Computed values

clean Ir(111), O atom (bonded to C and Ir; one of 3 alike) of intact adsorbed Ir(acac)3, 0.63 nm⁻² coverage; r2SCAN+rVV10; r(O-C): 1.28 Å; r(O-Ir): 2.00 Å; perpendicular height above the outermost heavy atom of the adsorbate-free substrate: 4.5 Å
clean (100) surface of germanium with p(2×2) ordering of buckled dimers, O atom (in C5O5W; bonded to C; 1.7 Å above the adsorbate-free surface's top heavy atom; one of 4 alike) of reacted W(CO)6 (split into C5O5W (on Ge) and CO (on Ge)), 0.78 nm⁻² coverage; r2SCAN+rVV10 (remark: other products may be lower); r(O-C): 1.15 Å
ZrO2(-111) (monoclinic, hydroxylated, bridging OH at 4.5 nm⁻²), O atom (in C11H19O2; bonded to C, and to Zr of the surface; accepting an H bond from O; one of 2 alike) of reacted 2,2,6,6-tetramethyl-3,5-heptanedione (enol) (split into C11H19O2 (on Zr) and H (on O)), 0.56 nm⁻² coverage; r2SCAN+rVV10 (remark: other products may be lower); r(O-C): 1.29 Å; bond length between adsorbate O and surface Zr: 2.24 Å; H···acceptor distance of the hydrogen bond accepted from O: 1.61 Å; perpendicular height above the outermost heavy atom of the adsorbate-free substrate: 0.9 Å
bare, unpassivated (10-10) AlN, O atom (in C5H2F5O2; bonded to C, and to Al of the surface; accepting an H bond from O) of reacted hexafluoroacetylacetone (enol) (split into C5H2F5O2 (on Al and N) and F (on Al)), 1.08 nm⁻² coverage; r2SCAN+rVV10 (remark: other products may be lower); r(O-C): 1.42 Å; bond length between adsorbate O and surface Al: 1.83 Å; H···acceptor distance of the hydrogen bond accepted from O: 1.66 Å; perpendicular height above the outermost heavy atom of the adsorbate-free substrate: 1.7 Å